Computed values

Co5PdHfGe4 [#38]; HSE06; electronic density of states near the Fermi level (within about 0.4 eV): 0.390 states/eV per atom; energy of mixing ΔE_mix (reference states: Co6HfGe4 and Pd6HfGe4, both in space group P-6m2): 44.97 meV per atom
Ti2RhNiSb2 [R3m], (11-20) surface, 4.2 Å film; PBEsol+SOC; largest on-site spin moment: 0.440 μ_B; maximum absolute m_orb over all atomic sites: 0.005 μ_B